Computed values

tetragonal Ga2AgCuZr8 (P422, No. 89) by r²SCAN -> mass density 7.125 g/cm³, ⟨d_NN⟩ 2.760 Å, a 6.877 Å, lattice constant c 5.129 Å, average distance between Cu and its 2 nearest neighbours 2.564 Å, average distance between Ag and its 2 nearest neighbours 2.564 Å
monoclinic Al5GaN5As (Cm, No. 8) by HSE06 -> mean atomic volume 12 A^3/atom
tetragonal BiSc4Sb3Te4 (I4mm, No. 107) by vdW-DF-C09 -> DOS near E_F (about ±0.4 eV) 0.494 states/eV per atom
monoclinic Zn3Mg3S2TeSe3 (Cm, No. 8) by r²SCAN -> mean atomic volume 24 A^3/atom
cubic AlPdHfLi (F-43m, No. 216) by r²SCAN -> theoretical E_g 0.9 eV
tetragonal CoFeSrSi2 (I-4m2, No. 119) by LDA (remark: doubtful: it includes the strain energy of another functional's geometry) -> E_f -0.6 eV per atom
Mg2Cd3S5 (R-3m), on the lattice of Mg2Pb3S5 by PBEsol -> wavenumber of the lowest-lying optical phonon at the Brillouin zone centre (negative if imaginary) -94.40 cm^-1
orthorhombic SnGaZn2Au4La2 (C222, No. 21) by optB88-vdW -> E_f -0.6 eV per atom